DFT results

TiSnSb (Fddd), r2SCAN structure, axes a < b < c by LAK → ballistic conductance per area (across the (001) plane) 0.292 ×10¹⁵ S/m², ballistic conductance per area (across the (100) plane) 0.365 ×10¹⁵ S/m², ballistic conductance per area (across the (010) plane) 0.376 ×10¹⁵ S/m², ballistic conductance per area (across the (110) plane) 0.377 ×10¹⁵ S/m², ballistic conductance per area (across the (101) plane) 0.363 ×10¹⁵ S/m², ballistic conductance per area (across the (011) plane) 0.369 ×10¹⁵ S/m²
amorphous InGaZnO4 (cooled at 3 K/ps), Ga atom (bonded to 4 O; 3.20 Å from the defect) at an O vacancy holding one H (charge +1; as H on metal; the missing O was bonded to 2 In, 1 Ga and 1 Zn; nearest metals In at 2.1 Å, Zn at 2.2 Å, Ga at 2.2 Å, In at 2.8 Å and Ga at 3.3 Å) by HSE06 on r²SCAN geometries (remark: such values missed their lab check; a learned potential made the glass; includes a lasting rearrangement of the glass; the sign means little, as η is near 1) → quadrupole coupling C_Q of ⁷¹Ga 23.0 MHz
baddeleyite (zirconium oxide), Ag_Zr by r²SCAN with HSE06 band edges → zero phonon line (electron capture at charge -1) 2.94 eV, relaxation energy (electron capture at charge -1) 1.03 eV, mean phonon energy (electron capture at charge -1) 70 meV, lower bound on the Huang Rhys factor (electron capture at charge -1) 14.8, classical barrier to nonradiative capture (electron capture at charge -1) 0.88 eV, emission width at 300 K (electron capture at charge -1) 0.68 eV
clean (0001) face of Al2O3 in the alpha phase, Si atom (in SiH2; bonded to 2 H, and to 3 O of the surface) of reacted SiH2Cl2 (split into SiH2 (on O) and 2 × Cl (on Al)), adsorbed at an areal density of 0.73/nm² by HSE06 ΔSCF on r²SCAN+rVV10 geometries (remark: not checked against measurements; other products may be lower) → core-level Si 2p3/2 binding-energy shift (relative to Si bonded to 2 H and 2 Cl in gaseous SiH2Cl2) -2.27 eV
amorphous WO3 with an OH density of 4.1 nm⁻², as a model of native W oxide, MoCl5 adsorbed on a full inhibitor layer of butanethiol (bound by BuSH + OH* → C4H9S* + H2O; 4.1 per nm²), 1.46 nm² periodic slab model by transition-state theory on HSE06-D3(BJ)//r²SCAN+rVV10 (remark: not checked against measurements; one patch of a glass that a learned potential made; with estimated vibrations) → Arrhenius activation energy of molecular desorption (400 °C) 0.66 eV, log10 of the rate constant of molecular desorption in s⁻¹ (250 °C) 10.2, log10 of the rate constant of molecular desorption in s⁻¹ (400 °C) 11.6, log10 of the rate constant of molecular desorption in s⁻¹ (550 °C) 12.5
the reaction Rh(CH2CHCHCH2)Cp(g) + 1/2 CH3CH(CH3)OH(g) → Rh(s) + CpH(g) + 1/2 CH3C(CH2)OH(g) + CH2CHCHCH2(g) by RPBE//rev-vdW-DF2 (remark: this method missed its lab check, putting depositions too far uphill) → electronic reaction energy 0.36 eV, reaction free energy with each gas at 1 bar (200 °C) -0.60 eV, reaction free energy with each gas at 1 bar (300 °C) -0.79 eV, reaction free energy with each gas at 1 bar (400 °C) -0.97 eV
a shorted capacitor of polar (Pca21) ZrO2 (001) between Pt(111) electrodes, 8 cation planes thick, fcc Pt strained to fit the film, abrupt single-domain model, polarization counted from cubic fluorite by LDA on r²SCAN+rVV10 geometries (remark: the same calculation in HSE06 missed its lab check; the electrode is strained by up to 5.3%; an electrode reconstructed) → electron barrier (interface that the polarization points away from) 2.26 eV, electron barrier (interface that the polarization points toward) 2.34 eV, hole barrier (interface that the polarization points away from) 1.52 eV, hole barrier (interface that the polarization points toward) 1.44 eV
(100) silicon with a 2×1 dimer reconstruction and every dimer atom singly F-terminated, etch step (*Si)2(*SiF)SiF + HF(g) → (*Si)(*SiF)SiF2 + *SiH (HF breaking the Si-Si back bond; biaxially strained by -2%), lateral cell size: 1.14 nm² by HSE06-D3(BJ)//r²SCAN+rVV10 (remark: r2SCAN+rVV10 missed its lab check on barriers) → activation barrier (from the adsorbed state) 1.69 eV, transition-state energy (relative to the separated reactants) 1.38 eV, reverse barrier 1.87 eV, overall barrier (largest rise from any state to a later one) 1.69 eV
titanium disilicide (Fddd), Ta_Ti by optB86b-vdW on r²SCAN geometries (remark: not checked against measurements) → solution energy (against bulk Ta and bulk Ti) 0.19 eV
copper (Fm-3m), Be_Cu by RPBE + defect scattering theory → residual resistivity in the dilute limit 0.577 μΩ cm per at.%
AlIr (Pm-3m), self-supporting film (orientation (100), thickness 0.45 nm), 3 atomic planes thick, aluminum outermost on each side by RPBE on rescaled r²SCAN geometries (remark: this method missed its lab check on elements' work functions) → work function 4.30 eV
non-crystalline HfO2 with 6.7 surface OH groups per square nanometer, reaction O-H* + Hf(MeCp)2Me(OMe) → O-Hf(MeCp)2(OMe)* + CH4 (Hf(MeCp)2Me(OMe) = methoxo(methyl)bis(methylcyclopentadienyl)hafnium) at a full inhibitor layer of butylphosphonic acid (bound by BuPO3H2 + OH* → PC4H10O3* + H2O; 3.3 per nm²), in-plane cell area 1.19 nm², pressure of the gas 10 Pa by transition-state theory on r²SCAN+rVV10 (remark: not checked against measurements; a spectator ligand has slipped on or left its metal; an unconfirmed saddle; one patch of a glass that a learned potential made; with estimated vibrations) → log10 of the prefactor of the reaction from the adsorbed state in s⁻¹ (250 °C) 10.1, log10 of the rate constant of the reaction from the adsorbed state in s⁻¹ (250 °C) -14.0
model SiOCH: methylated a-SiO2, 2.8 Si-CH3 nm⁻², 1.4 OH nm⁻², RuO4 adsorbed on a full inhibitor layer of acetic acid (bound by AcOH + OH* → C2H3O2* + H2O; 0.7 per nm²), in-plane cell area 1.45 nm², pressure of the gas 10 Pa by transition-state theory on ωB97M-V//r²SCAN+rVV10 (remark: not checked against measurements; one patch of a glass that a learned potential made; the slab may have a lower form; with estimated vibrations) → log10 of the equilibrium fractional coverage by the intact molecule, ignoring reactions (250 °C) -6.5
gas-phase reaction MoO2(tBu-amd)2 + H2 → MoO2H(tBu-amd) + HtBu-amd, tBu-amd: N,N'-di-tert-butylacetamidinato by r²SCAN-D4//PBE0-D3(BJ) (remark: not checked against measurements) → reaction enthalpy at 298 K 42.8 kJ/mol
Pca2_1 Hf0.5Zr0.5O2 (111) slab in vacuum (3 cation layers), polar axis c, Hf and Zr in alternate planes, in-plane lattice relaxed, with areas as cut, bare by r²SCAN+rVV10 (remark: not checked against measurements) → mean bond length of O bound to 2 cations (at the polarization's positive face) 2.02 Å, mean Bader charge of O bound to 2 cations (at the polarization's positive face) -1.28 e, mean bond length of O bound to 3 cations (at the polarization's positive face) 2.15 Å, mean Bader charge of O bound to 3 cations (at the polarization's positive face) -1.34 e, mean bond length of O bound to 4 cations (at the polarization's positive face) 2.17 Å, mean Bader charge of O bound to 4 cations (at the polarization's positive face) -1.34 e
splitting of W(CH3)6* into co-products W(CH3)5* and CH3* on the (110) face of tungsten by r²SCAN+rVV10//rev-vdW-DF2 (remark: the same calculation in rev-vdW-DF2 missed its lab check) → activation barrier from the adsorbed reactant 0.02 eV, energy of the transition state relative to the gas-phase reactant -1.03 eV
the reaction SiHCl3* → SiHCl2* + Cl* on Si-terminated PtSi(011) (axes b < a < c) by rev-vdW-DF2 (remark: the saddle is mainly another motion than the bond's breaking) → Si-Cl distance in the transition state (breaking bond) 2.13 Å, magnitude of the transition state's imaginary frequency (rigid slab) 92 cm-1, net Bader charge on the adsorbate in the transition state -0.26 e, zero-point correction to the forward barrier -0.02 eV
elemental ruthenium (Fm-3m), Pb substituting for Ru at the (111) coherent twin boundary by DFT (r2SCAN) → Bader charge of Pb (on the site nearest the fault plane) 0.32 e, distance from Pb to its nearest atom (on the site nearest the fault plane) 2.738 Å, Bader charge of Pb (far from the fault) 0.30 e, distance from Pb to its nearest atom (far from the fault) 2.785 Å, relaxation volume (far from the fault) 9.1 Å³
polar Pca2₁ HfO2 with cation-site fractions of 3.12% Y and 3.12% Ta, zero external stress, random alloy modelled by one Hf30YTaO64 SQS by DFT-PBEsol (remark: not checked against measurements) → lattice constant a 5.233 Å, lattice constant b 5.023 Å, lattice constant c 5.048 Å
copper dialuminide (I4/mcm), self-supporting film (orientation (110), thickness 0.71 nm), slab of 7 atomic planes cleaved to leave Al 0.77 Å above the underlying Cu plane on each face, conduction along [1-1-1] at 300 K by RPBE on rescaled r²SCAN geometries (remark: not checked against measurements) → ballistic conductance per width (Fermi level shifted by -0.2 eV) 10.5 G₀/nm, ballistic conductance per width (Fermi level shifted by -0.1 eV) 10.2 G₀/nm, ballistic conductance per width (Fermi level shifted by +0.1 eV) 9.71 G₀/nm, ballistic conductance per width (Fermi level shifted by +0.2 eV) 9.35 G₀/nm
clean Mo(110), reaction [C4H7O]* + Mo(cht)(CO)3 → [C4H7O]Mo(cht)(CO)2* + CO (Mo(cht)(CO)3 = tricarbonyl(cycloheptatriene)molybdenum) at a full inhibitor layer of butanal (bound by butanal → C4H7O* + ½ H2; 5.9 per nm²), less one molecule per cell,, in-plane cell area 1.54 nm², pressure of the gas 10 Pa by transition-state theory on rev-vdW-DF2//r²SCAN+rVV10 (remark: not checked against measurements; a spectator ligand has slipped on or left its metal; an unconfirmed saddle; with estimated vibrations) → Arrhenius activation energy of the reaction from the adsorbed state (250 °C) 2.85 eV, log10 of the rate constant of the reaction from the adsorbed state in s⁻¹ (250 °C) -17.8, log10 of the reverse rate constant in s⁻¹ (250 °C) -0.1, log10 of the reaction probability per collision (250 °C) -31.6
free pair of neutral chlorine and gold atoms, lowest electronic state found, classical scattering, repulsive part of the potential, Au projectile on a stationary Cl target, lab-frame energy by scalar-relativistic r²SCAN (remark: not checked against measurements) → nuclear stopping cross section (at 656 eV) 704 eV Å², nuclear stopping cross section (at 1967 eV) 1340 eV Å², nuclear stopping cross section (at 6556 eV) 2470 eV Å², nuclear stopping cross section (at 19669 eV) 3800 eV Å²
gaseous Zr(SH)2, name: bis(sulfanyl)zirconium by PBE0-D3(BJ)//ωB97X-D3(BJ) (remark: not checked against measurements; a ground state's spin is unsure) → vertical ionization energy 7.07 eV, adiabatic ionization energy 6.80 eV, vertical electron affinity 1.13 eV, adiabatic electron affinity 1.26 eV
β-ZrF4(100) carrying one extra ZrF4 formula unit, reaction Zr* + 4 F* + 2 H(Me2amd)(g) → ZrF2(Me2amd)2(g) + 2 HF(g) (Me2amd = N,N'-dimethylacetamidinate) at the added Zr atom (originally bonded to 6 F), in-plane supercell area: 1.54 nm2 by ωB97M-V//r²SCAN+rVV10 (remark: r2SCAN+rVV10 missed its lab check on which materials etch) → overall reaction energy per atom removed 2.78 eV